Relaxed structures from a DFT study of Mo on Al's site near the interface of amorphous Al2O3 on monolayer MoS2

They can include metastable forms and reference structures, such as a clean host or a free molecule. Learned potentials proposed many of the starting structures, and made any amorphous part.

A periodic cell (Al59H8Mo17O94S32, charge +1), relaxed in r2SCAN+rVV10:
210
Lattice="12.6898 0 0 0 10.9897 0 0 0 19.6064" pbc="T T T"
S 3.588 1.681 1.513
S 6.753 1.681 1.51
S 9.922 1.68 1.519
S 1.988 4.427 1.523
S 5.17 4.427 1.509
S 8.338 4.43 1.507
S 11.517 4.43 1.506
S 0.411 7.178 1.493
S 3.595 7.168 1.504
S 6.754 7.176 1.519
S 9.916 7.183 1.509
S 2.012 9.918 1.525
S 5.176 9.921 1.519
S 8.335 9.92 1.515
S 11.482 9.923 1.526
S 0.381 1.687 1.585
Mo 2.003 0.769 3.075
Mo 5.171 0.766 3.073
Mo 8.332 0.762 3.07
Mo 11.498 0.754 3.091
Mo 0.403 3.532 3.097
Mo 3.585 3.512 3.072
Mo 6.755 3.512 3.07
Mo 9.927 3.526 3.067
Mo 1.999 6.267 3.06
Mo 5.171 6.252 3.074
Mo 8.34 6.257 3.069
Mo 11.515 6.267 3.053
Mo 0.395 9.003 3.058
Mo 3.597 8.993 3.069
Mo 6.759 9.007 3.08
Mo 9.918 9.009 3.081
S 0.407 1.683 4.645
S 3.588 1.678 4.624
S 6.752 1.684 4.633
S 9.917 1.694 4.617
S 2.003 4.448 4.632
S 5.17 4.421 4.633
S 8.341 4.429 4.632
S 11.504 4.461 4.62
S 0.41 7.177 4.618
S 3.584 7.168 4.63
S 6.756 7.171 4.634
S 9.932 7.173 4.622
S 1.99 9.901 4.589
S 5.169 9.923 4.635
S 8.337 9.925 4.643
S 11.512 9.912 4.64
H 1.861 10.675 6.61
H 9.07 1.386 6.809
H 8.348 7.208 6.774
H 3.181 2.359 7.249
O 2.247 2.682 7.371
O 11.347 3.477 7.37
O 2.213 10.957 7.468
O 9.378 1.382 7.725
O 11.677 6.554 7.713
O 8.552 7.005 7.699
O 10.572 9.163 7.697
O 4.858 2.147 7.789
O 12.286 0.68 7.896
O 0.754 8.916 7.887
O 6.704 4.673 7.954
O 3.941 4.917 8.025
O 1.092 5.341 8.034
Al 11.048 1.979 8.12
Al 12.025 4.848 8.147
Al 10.276 7.553 8.198
O 6.851 0.134 8.28
Al 1.296 1.364 8.27
Al 0.789 7.148 8.298
O 2.721 7.594 8.317
Al 12.014 9.894 8.262
Al 5.319 3.736 8.353
Al 2.329 4.169 8.383
Al 5.184 0.572 8.471
Al 2.52 9.408 8.484
O 4.398 9.9 8.495
Al 7.166 6.187 8.567
O 5.682 7.277 8.575
Al 4.035 6.533 8.743
Al 8.27 0.755 8.987
O 0.555 2.744 9.282
Al 5.607 8.875 9.384
O 2.397 1.141 9.667
O 10.657 1.994 9.902
O 11.65 4.728 9.892
O 10.166 7.17 9.893
O 0.278 7.307 10.017
O 2.777 3.871 10.067
O 12.051 9.941 10.057
O 9.325 10.852 10.09
O 7.713 2.074 10.217
O 5.356 3.607 10.194
O 4.984 0.757 10.298
O 7.65 6.17 10.268
O 2.183 9.694 10.27
O 6.956 9.318 10.429
O 3.796 6.243 10.505
Al 1.841 2.527 10.624
Al 11.987 3.057 10.625
Al 11.605 6.321 10.738
Al 11.072 0.254 10.79
Al 3.279 0.168 10.864
O 4.702 8.628 10.908
Al 0.607 8.849 10.928
Al 5.956 2.1 10.96
Al 4.051 4.583 11.136
Al 9 7.064 11.297
Al 8.338 10.04 11.283
O 12.485 1.187 11.399
Mo 9.018 2.868 11.426
Al 3.475 7.606 11.632
Al 6.923 5.433 11.695
O 0.669 3.303 11.807
O 9.232 8.705 11.946
Al 5.783 9.79 11.893
O 10.687 3.482 11.99
O 2.66 1.687 12.096
O 10.313 6.16 12.065
O 1.821 7.953 12.147
O 7.124 0.067 12.19
O 7.65 3.921 12.302
O 12.643 5.718 12.274
O 5.378 4.976 12.365
O 12.122 8.458 12.361
O 4.1 10.48 12.367
O 10.479 10.785 12.48
O 2.941 4.402 12.619
O 5.692 2.235 12.706
O 7.826 6.574 12.687
Al 0.745 1.609 12.841
O 8.801 1.863 13.121
Al 1.066 4.462 13.104
Al 10.96 4.931 13.111
Al 0.53 7.188 13.144
Al 10.62 9.084 13.126
O 4.054 7.128 13.284
O 6.297 8.86 13.317
Al 3.255 2.707 13.633
O 1.419 0.045 13.651
Al 10.298 1.067 13.664
Al 7.062 1.229 13.662
Al 6.053 3.805 13.758
Al 3.183 10.814 13.789
O 11.992 1.555 14.05
Al 3.473 5.587 14.011
O 1.499 2.863 14.121
O 1.629 5.851 14.189
Al 8.155 5.858 14.222
O 12.189 4.35 14.307
O 9.594 4.809 14.284
Al 4.941 8.283 14.272
O 3.741 1.26 14.643
O 4.309 3.915 14.572
O 9.482 8.581 14.554
O 12.207 7.178 14.676
O 6.875 2.598 14.835
O 6.642 5.222 14.781
O 11.674 9.781 14.842
Al 7.477 9.153 14.858
O 3.675 9.469 14.866
O 6.912 10.898 14.878
Al 0.279 10.949 14.998
O 9.722 0.475 15.175
Al 12.589 2.824 15.368
O 6.04 8.248 15.625
Al 0.078 5.655 15.664
O 3.807 6.041 15.737
O 8.439 6.599 15.842
Al 10.084 7.193 15.896
Al 9.89 4.362 16.023
Al 12.581 8.374 15.995
Al 10.063 9.849 16.025
O 1.179 9.617 16.058
O 0.524 1.272 16.201
O 10.798 2.842 16.2
Al 4.102 1.407 16.384
O 10.994 5.707 16.369
O 0.651 4.115 16.496
Al 4.273 4.425 16.459
Al 2.9 9.532 16.455
O 8.287 9.647 16.479
Al 6.994 2.752 16.609
Al 7.054 5.485 16.645
Al 7.077 0.029 16.72
Al 9.837 1.431 16.659
O 1.004 6.983 16.68
O 3.313 2.92 16.79
O 8.323 4.132 16.793
O 10.961 8.408 16.8
O 5.74 1.316 16.923
O 5.864 4.093 17.036
Al 2.716 6.657 17.02
O 3.022 0.173 17.177
O 8.163 1.458 17.172
Al 5.579 8.085 17.305
O 3.647 8.186 17.346
O 10.61 0.043 17.422
Al 1.374 0.764 17.636
Al 1.959 3.74 17.578
O 6.291 6.62 17.749
O 5.997 9.792 17.794
O 2.941 5.147 17.885
H 11.377 10.868 18.008
H 5.485 10.237 18.481
O 1.499 2.327 18.553
O 0.338 10.747 18.566
H 0.606 10.085 19.204
H 0.946 2.314 19.361

A periodic cell (Al59H8Mo17O94S32, net moment 1 μB), relaxed in r2SCAN+rVV10:
210
Lattice="12.6898 0 0 0 10.9897 0 0 0 19.6064" pbc="T T T"
S 3.698 7.146 1.545
S 0.508 7.158 1.54
S 0.481 1.666 1.639
S 3.688 1.661 1.558
S 6.857 1.663 1.562
S 10.021 1.665 1.574
S 2.09 4.408 1.565
S 5.274 4.406 1.557
S 8.442 4.41 1.561
S 11.614 4.411 1.559
S 6.859 7.156 1.567
S 10.017 7.163 1.562
S 2.105 9.9 1.562
S 5.282 9.904 1.56
S 8.438 9.903 1.567
S 11.578 9.901 1.58
Mo 2.107 0.746 3.118
Mo 5.27 0.744 3.116
Mo 8.434 0.743 3.12
Mo 11.589 0.73 3.141
Mo 0.505 3.518 3.141
Mo 3.684 3.495 3.112
Mo 6.857 3.496 3.118
Mo 10.027 3.508 3.122
Mo 2.098 6.248 3.099
Mo 5.272 6.231 3.115
Mo 8.44 6.235 3.117
Mo 11.616 6.247 3.102
Mo 0.493 8.979 3.102
Mo 3.701 8.972 3.102
Mo 6.859 8.987 3.122
Mo 10.016 8.987 3.131
S 2.096 9.876 4.625
S 0.507 1.661 4.681
S 3.687 1.66 4.662
S 6.851 1.663 4.676
S 10.018 1.675 4.672
S 2.107 4.434 4.666
S 5.269 4.403 4.671
S 8.441 4.411 4.679
S 11.611 4.442 4.665
S 0.515 7.156 4.659
S 3.685 7.151 4.663
S 6.855 7.152 4.674
S 10.031 7.153 4.668
S 5.268 9.901 4.67
S 8.435 9.904 4.687
S 11.615 9.888 4.683
H 1.761 10.728 6.608
H 8.95 1.245 6.823
H 8.379 7.204 6.754
H 3.021 2.375 7.072
O 2.17 2.72 7.404
O 11.212 3.453 7.44
O 2.087 0.003 7.481
O 11.645 6.521 7.745
O 8.554 7.037 7.693
O 10.529 9.159 7.721
O 9.215 1.257 7.754
O 4.997 2.159 7.809
O 12.182 0.689 7.937
O 0.706 8.901 7.889
O 6.707 4.753 8.015
O 3.962 4.97 8.038
O 1.048 5.321 8.047
Al 10.888 1.934 8.125
Al 11.979 4.804 8.182
Al 10.263 7.544 8.217
Al 1.205 1.39 8.305
Al 0.751 7.128 8.301
O 2.68 7.59 8.334
Al 11.974 9.89 8.261
Al 5.344 3.777 8.368
Al 2.354 4.229 8.371
O 6.673 10.737 8.428
Al 5.074 0.567 8.473
O 5.695 7.411 8.53
Al 2.457 9.414 8.467
O 4.264 9.94 8.464
Al 7.147 6.296 8.564
Al 4.073 6.62 8.738
Al 8.119 0.564 9.017
O 0.495 2.74 9.326
Al 5.715 9.08 9.284
O 2.362 1.163 9.679
O 10.563 1.986 9.927
O 11.592 4.696 9.93
O 10.164 7.182 9.92
O 0.25 7.295 10.023
O 7.552 1.926 10.104
O 2.74 3.925 10.069
O 12.023 9.926 10.059
O 9.286 10.819 10.129
O 5.307 3.627 10.202
O 4.921 0.754 10.3
O 7.614 6.295 10.267
O 2.128 9.703 10.265
O 3.864 6.289 10.508
O 7.002 9.249 10.534
Al 1.822 2.565 10.622
Al 11.932 3.028 10.679
Al 11.05 0.222 10.798
Al 11.587 6.292 10.757
O 4.691 8.724 10.822
Al 3.239 0.143 10.854
Al 5.91 2.102 10.925
Al 0.583 8.839 10.922
Al 4.034 4.618 11.133
Mo 8.96 2.84 11.276
Al 9.003 7.082 11.317
O 12.442 1.183 11.408
Al 8.351 10.024 11.383
Al 3.491 7.681 11.594
Al 6.883 5.526 11.662
O 0.65 3.306 11.824
Al 5.775 9.77 11.898
O 7.77 4.019 12.004
O 9.278 8.695 12.012
O 2.64 1.728 12.11
O 10.704 3.315 12.112
O 10.269 6.074 12.052
O 1.82 7.957 12.13
O 7.099 0.047 12.229
O 12.643 5.747 12.259
O 5.394 4.973 12.378
O 12.123 8.497 12.376
O 4.064 10.479 12.378
O 10.439 10.828 12.492
O 2.92 4.45 12.617
O 5.751 2.299 12.683
O 7.806 6.595 12.703
Al 0.72 1.635 12.839
O 8.763 1.88 13.012
Al 1.021 4.5 13.098
Al 10.861 4.824 13.106
Al 0.516 7.212 13.139
Al 10.646 9.138 13.184
O 4.043 7.168 13.267
O 6.263 8.864 13.35
Al 10.287 1.184 13.622
Al 7.062 1.268 13.636
Al 3.19 2.749 13.643
O 1.399 0.086 13.662
Al 5.95 3.846 13.814
Al 3.161 10.853 13.797
Al 3.421 5.645 14.009
O 11.993 1.573 14.074
O 1.462 2.914 14.138
O 1.595 5.879 14.197
Al 8.113 5.895 14.243
O 12.144 4.389 14.313
O 9.508 4.793 14.298
Al 4.896 8.313 14.303
O 3.72 1.309 14.642
O 4.252 3.954 14.584
O 9.46 8.62 14.587
O 12.202 7.232 14.676
O 6.889 2.662 14.813
O 6.593 5.266 14.786
O 11.639 9.83 14.823
Al 7.423 9.208 14.875
O 3.637 9.509 14.885
O 6.867 10.954 14.883
Al 0.246 0.012 15.003
O 9.69 0.552 15.131
Al 12.566 2.866 15.378
Al 0.034 5.7 15.655
O 3.771 6.101 15.732
O 5.993 8.313 15.662
O 8.389 6.642 15.856
Al 10.029 7.259 15.918
Al 9.844 4.409 16.039
Al 12.555 8.411 16.007
O 1.142 9.657 16.045
Al 10.032 9.91 16.001
O 0.501 1.318 16.219
O 10.764 2.896 16.204
Al 4.06 1.455 16.392
O 10.942 5.766 16.352
O 0.611 4.166 16.506
Al 4.212 4.484 16.492
Al 2.854 9.583 16.472
O 8.257 9.714 16.476
Al 9.802 1.48 16.634
Al 6.963 2.803 16.603
Al 7.037 0.085 16.723
Al 7.004 5.532 16.663
O 0.967 7.019 16.692
O 3.264 2.965 16.796
O 8.277 4.185 16.815
O 10.933 8.467 16.801
O 5.707 1.38 16.906
O 5.817 4.136 17.021
Al 2.677 6.71 17.026
O 2.982 0.226 17.18
O 8.133 1.51 17.158
Al 5.532 8.142 17.339
O 10.594 0.098 17.378
O 3.603 8.235 17.36
Al 1.911 3.783 17.599
Al 1.336 0.814 17.666
O 6.23 6.662 17.757
O 5.963 9.848 17.814
O 2.916 5.188 17.87
H 11.34 10.908 17.988
O 0.317 10.734 18.532
O 1.454 2.374 18.575
H 5.561 10.25 18.596
H 0.522 10.266 19.344
H 0.988 2.342 19.441

A periodic cell (Al59H8Mo17O94S32, net moment 1 μB), relaxed in r2SCAN+rVV10:
210
Lattice="12.6898 0 0 0 10.9897 0 0 0 19.6064" pbc="T T T"
S 3.741 1.563 1.547
S 5.329 4.306 1.545
S 8.498 4.31 1.548
S 11.673 4.312 1.548
S 3.752 7.047 1.533
S 0.566 7.057 1.531
S 10.074 7.063 1.549
S 2.156 9.801 1.547
S 5.335 9.804 1.548
S 0.54 1.567 1.628
S 6.911 1.563 1.55
S 10.08 1.565 1.561
S 2.148 4.312 1.559
S 6.915 7.055 1.553
S 8.494 9.803 1.553
S 11.637 9.801 1.569
Mo 2.162 0.645 3.108
Mo 5.324 0.644 3.104
Mo 8.489 0.643 3.106
Mo 11.648 0.631 3.128
Mo 0.563 3.418 3.131
Mo 3.74 3.396 3.103
Mo 6.913 3.397 3.106
Mo 10.083 3.409 3.108
Mo 2.155 6.148 3.092
Mo 5.328 6.132 3.101
Mo 8.496 6.136 3.104
Mo 11.672 6.148 3.091
Mo 0.549 8.879 3.092
Mo 3.754 8.873 3.089
Mo 6.915 8.888 3.108
Mo 10.072 8.888 3.118
S 0.57 7.056 4.649
S 2.153 9.774 4.615
S 0.564 1.562 4.672
S 3.742 1.56 4.653
S 6.907 1.564 4.662
S 10.075 1.575 4.656
S 2.164 4.332 4.661
S 5.326 4.306 4.66
S 8.497 4.311 4.667
S 11.666 4.343 4.652
S 3.744 7.052 4.651
S 6.911 7.054 4.66
S 10.086 7.054 4.655
S 5.323 9.801 4.658
S 8.491 9.804 4.673
S 11.67 9.789 4.671
H 1.728 10.748 6.575
H 8.414 7.179 6.726
H 9.035 1.142 6.779
H 3.086 2.314 7.078
O 11.275 3.363 7.424
O 2.116 10.91 7.447
O 2.243 2.608 7.465
O 9.28 1.16 7.716
O 11.652 6.438 7.696
O 8.574 7.013 7.668
O 10.539 9.097 7.718
O 5.082 2.141 7.765
O 0.686 8.805 7.769
O 12.258 0.62 7.924
O 6.698 4.768 7.976
Al 10.95 1.842 8.096
O 3.945 4.893 8.066
O 1.064 5.227 8.057
Al 11.994 4.734 8.16
Al 0.744 7.039 8.229
O 2.706 7.502 8.163
Al 10.289 7.476 8.206
Al 11.995 9.827 8.223
Al 2.412 9.282 8.305
O 6.726 10.626 8.332
Al 5.189 0.564 8.421
Al 1.298 1.28 8.382
Al 5.368 3.76 8.36
Al 2.343 4.113 8.452
Al 7.159 6.297 8.535
O 5.693 7.411 8.505
O 4.238 9.991 8.557
Al 4.079 6.564 8.689
Al 8.168 0.468 8.966
Al 5.779 9.072 9.248
O 0.628 2.643 9.375
O 2.448 0.976 9.794
O 10.639 1.913 9.894
O 11.636 4.616 9.908
O 10.204 7.093 9.905
O 0.255 7.25 9.946
O 7.592 1.854 10.019
O 12.07 9.902 10.018
O 2.806 3.811 10.133
O 2.13 9.463 10.088
O 9.327 10.758 10.098
O 5.087 0.69 10.238
O 5.362 3.618 10.188
O 7.619 6.326 10.232
O 3.873 6.295 10.479
O 7.009 9.264 10.537
Al 3.501 10.641 10.483
Al 1.938 2.413 10.727
Al 12.008 2.966 10.673
Al 11.644 6.214 10.746
Al 11.099 0.185 10.787
O 4.636 8.827 10.763
Al 5.97 2.088 10.902
Al 0.585 8.773 10.866
Mo 9.005 2.755 11.188
Al 4.054 4.613 11.151
Al 9.049 7.03 11.305
O 12.471 1.154 11.435
Al 8.402 10.008 11.392
Al 6.912 5.485 11.601
Al 3.476 7.688 11.56
O 0.673 3.29 11.84
O 7.85 4.005 11.815
Al 5.815 9.845 11.88
O 9.309 8.648 11.988
O 10.716 3.255 12.079
O 10.319 6.015 12.055
O 1.821 7.996 12.113
O 7.172 0.059 12.234
O 0.077 5.807 12.162
O 2.631 1.81 12.323
O 12.12 8.513 12.334
O 4.077 10.525 12.273
O 5.429 4.964 12.357
O 10.401 10.823 12.465
O 2.904 4.546 12.636
O 5.829 2.319 12.656
O 7.827 6.546 12.664
Al 0.705 1.679 12.885
O 8.764 1.925 12.998
Al 0.994 4.554 13.067
Al 10.715 4.717 13.127
Al 0.509 7.247 13.122
O 4.037 7.218 13.241
Al 10.654 9.134 13.178
O 6.256 8.899 13.312
Al 3.133 0.076 13.62
Al 10.269 1.193 13.596
Al 7.085 1.317 13.632
O 1.353 0.139 13.686
Al 3.109 2.858 13.74
Al 5.906 3.868 13.832
Al 3.374 5.727 14.02
O 11.949 1.62 14.077
O 1.39 3.022 14.213
O 1.543 5.934 14.216
Al 8.049 5.92 14.245
Al 4.836 8.441 14.245
O 12.07 4.453 14.27
O 9.391 4.751 14.309
O 4.224 4.031 14.6
O 12.158 7.293 14.64
O 9.42 8.66 14.569
O 3.71 1.403 14.656
O 6.872 2.709 14.825
O 6.532 5.307 14.791
O 3.59 9.656 14.77
O 11.597 9.873 14.799
O 6.826 0.016 14.868
Al 7.378 9.259 14.859
Al 0.207 0.056 15.012
O 9.646 0.591 15.11
Al 12.514 2.927 15.379
Al 12.668 5.759 15.617
O 5.921 8.393 15.619
O 3.717 6.166 15.736
O 8.333 6.691 15.838
Al 9.969 7.316 15.898
Al 12.509 8.457 15.987
O 1.088 9.708 16.039
Al 9.988 9.953 15.98
Al 9.778 4.45 16.056
O 0.441 1.371 16.226
O 10.713 2.947 16.206
O 10.876 5.818 16.306
Al 4.021 1.524 16.398
Al 2.82 9.682 16.362
O 0.531 4.237 16.507
Al 4.162 4.561 16.511
O 8.212 9.757 16.457
Al 9.762 1.52 16.615
Al 6.92 2.857 16.618
Al 6.993 0.137 16.708
Al 6.943 5.587 16.664
O 0.896 7.074 16.678
O 3.213 3.039 16.799
O 8.22 4.248 16.85
O 10.886 8.514 16.781
O 5.67 1.44 16.918
O 5.765 4.191 17.034
Al 2.609 6.79 17.008
O 8.097 1.555 17.148
O 2.936 0.29 17.158
Al 5.455 8.213 17.291
O 3.54 8.328 17.284
O 10.556 0.138 17.356
Al 1.845 3.855 17.585
Al 1.294 0.867 17.66
O 6.154 6.735 17.725
O 5.914 9.906 17.786
O 2.845 5.267 17.865
H 11.298 10.951 17.971
H 5.488 10.32 18.547
O 0.273 10.801 18.542
O 1.4 2.438 18.561
H 0.504 10.249 19.291
H 0.954 2.401 19.433

A periodic cell (Al59H8Mo17O94S32, charge +1, net moment 2 μB), relaxed in r2SCAN+rVV10:
210
Lattice="12.6898 0 0 0 10.9897 0 0 0 19.6064" pbc="T T T"
S 0.552 7.085 1.535
S 3.739 7.076 1.538
S 2.147 9.828 1.549
S 0.525 1.595 1.628
S 3.727 1.589 1.55
S 6.9 1.589 1.557
S 10.067 1.59 1.568
S 2.134 4.336 1.563
S 5.316 4.333 1.551
S 8.485 4.336 1.557
S 11.659 4.336 1.554
S 6.902 7.082 1.559
S 10.061 7.09 1.555
S 5.32 9.831 1.555
S 8.482 9.831 1.56
S 11.624 9.83 1.572
Mo 2.145 0.672 3.112
Mo 5.312 0.673 3.113
Mo 8.478 0.67 3.118
Mo 11.643 0.662 3.135
Mo 0.55 3.44 3.14
Mo 3.729 3.421 3.111
Mo 6.9 3.421 3.117
Mo 10.073 3.432 3.12
Mo 2.144 6.177 3.098
Mo 5.314 6.161 3.111
Mo 8.485 6.164 3.115
Mo 11.659 6.174 3.099
Mo 0.542 8.91 3.097
Mo 3.737 8.903 3.099
Mo 6.901 8.915 3.117
Mo 10.062 8.914 3.127
S 2.14 9.804 4.628
S 0.552 1.589 4.685
S 3.726 1.585 4.664
S 6.892 1.59 4.678
S 10.066 1.6 4.672
S 5.311 4.332 4.673
S 8.484 4.338 4.682
S 2.15 4.362 4.669
S 11.655 4.369 4.668
S 0.557 7.087 4.659
S 3.728 7.08 4.665
S 6.895 7.08 4.672
S 10.076 7.08 4.668
S 5.308 9.828 4.67
S 8.478 9.829 4.687
S 11.659 9.817 4.683
H 1.666 10.726 6.617
H 8.95 1.124 6.826
H 8.421 7.273 6.772
H 3.076 2.36 7.165
O 2.191 2.715 7.396
O 11.203 3.449 7.415
O 2.065 0.009 7.452
O 11.647 6.502 7.726
O 8.581 7.042 7.697
O 10.518 9.138 7.735
O 9.215 1.182 7.754
O 4.979 2.154 7.755
O 0.707 8.892 7.812
O 12.175 0.682 7.902
O 6.699 4.774 8.007
O 3.96 4.966 8.007
O 1.047 5.308 8.009
Al 10.878 1.923 8.09
Al 11.982 4.785 8.192
Al 11.98 9.877 8.226
Al 1.2 1.395 8.298
Al 5.345 3.773 8.338
Al 0.762 7.12 8.263
Al 10.287 7.518 8.257
O 2.685 7.58 8.293
O 6.647 10.674 8.326
Al 5.069 0.559 8.431
Al 2.356 4.231 8.363
Al 2.457 9.406 8.421
O 4.245 9.937 8.413
O 5.69 7.421 8.479
Al 7.153 6.32 8.552
Al 4.081 6.615 8.714
Al 8.068 0.487 8.994
Al 5.709 9.086 9.233
O 0.478 2.735 9.31
O 2.362 1.175 9.662
O 10.564 2.018 9.886
O 11.617 4.688 9.943
O 7.413 1.825 9.99
O 10.234 7.138 9.956
O 0.288 7.321 9.974
O 12.037 9.909 10.017
O 2.721 3.947 10.064
O 5.264 3.61 10.156
O 7.623 6.416 10.24
O 2.128 9.713 10.206
O 9.276 10.913 10.212
O 4.901 0.731 10.258
O 3.893 6.281 10.489
O 7 9.309 10.477
Al 1.818 2.573 10.605
Al 11.921 3.028 10.691
Al 3.236 0.128 10.814
Al 11.101 0.167 10.817
Al 11.688 6.274 10.787
O 4.698 8.719 10.788
Al 5.876 2.098 10.873
Al 0.618 8.845 10.89
Al 4.053 4.613 11.118
Mo 8.977 2.516 11.174
Al 9.078 7.026 11.338
O 12.465 1.159 11.384
O 8.043 4.044 11.429
Al 8.338 9.994 11.399
Al 6.984 5.441 11.549
Al 3.52 7.666 11.578
O 0.647 3.294 11.815
Al 5.766 9.757 11.871
O 9.293 8.671 12.001
O 2.635 1.735 12.102
O 0.185 5.828 12.131
O 10.393 6.057 12.126
O 1.875 8.038 12.129
O 10.702 3.179 12.154
O 7.089 0.001 12.253
O 5.517 4.904 12.332
O 12.151 8.524 12.338
O 4.064 10.477 12.351
O 10.475 10.82 12.501
O 5.804 2.307 12.642
O 2.955 4.454 12.608
O 7.87 6.477 12.674
Al 0.729 1.635 12.822
O 8.722 1.8 12.956
Al 1.01 4.531 13.047
Al 10.686 4.666 13.12
Al 0.565 7.255 13.102
Al 10.674 9.123 13.176
O 4.058 7.122 13.251
O 6.26 8.826 13.325
Al 7.025 1.245 13.622
Al 10.308 1.217 13.588
Al 3.164 2.757 13.631
O 1.402 0.09 13.663
Al 5.91 3.846 13.833
Al 3.162 10.85 13.77
Al 3.398 5.637 14.025
O 12.008 1.57 14.067
O 1.447 2.937 14.123
O 12.104 4.419 14.228
O 1.594 5.855 14.223
O 9.377 4.674 14.312
Al 8.062 5.875 14.26
Al 4.889 8.287 14.285
O 3.722 1.312 14.619
O 4.234 3.953 14.586
O 12.249 7.276 14.627
O 9.469 8.617 14.574
O 6.887 2.665 14.798
O 6.541 5.272 14.812
O 11.647 9.839 14.821
Al 7.397 9.212 14.857
O 3.623 9.493 14.859
O 6.822 10.949 14.879
Al 0.239 0.041 14.996
O 9.691 0.573 15.096
Al 12.56 2.892 15.335
Al 0.034 5.729 15.576
O 5.981 8.305 15.649
O 3.771 6.109 15.74
O 8.367 6.641 15.85
Al 9.996 7.287 15.902
Al 9.811 4.416 16.048
Al 12.549 8.43 15.979
Al 10.032 9.925 15.971
O 1.123 9.696 16.093
O 0.499 1.35 16.208
O 10.753 2.915 16.185
O 10.919 5.787 16.261
Al 4.052 1.466 16.37
Al 2.851 9.591 16.45
O 8.253 9.724 16.446
O 0.579 4.193 16.457
Al 4.196 4.491 16.502
Al 9.795 1.493 16.601
Al 6.952 2.81 16.599
Al 7.029 0.092 16.706
Al 6.978 5.538 16.684
O 0.952 7.041 16.678
O 3.243 2.971 16.78
O 10.927 8.476 16.785
O 5.697 1.391 16.9
O 8.255 4.198 16.851
O 5.797 4.136 17.039
Al 2.655 6.719 17.014
O 8.127 1.515 17.137
O 2.986 0.231 17.171
Al 5.514 8.15 17.325
O 10.587 0.114 17.355
O 3.59 8.246 17.356
Al 1.872 3.792 17.547
Al 1.332 0.816 17.639
O 6.216 6.679 17.777
O 5.956 9.86 17.794
O 2.878 5.191 17.861
H 11.331 10.941 17.968
O 1.431 2.392 18.547
H 5.476 10.303 18.504
O 0.305 10.838 18.622
H 0.528 10.027 19.079
H 0.945 2.363 19.393
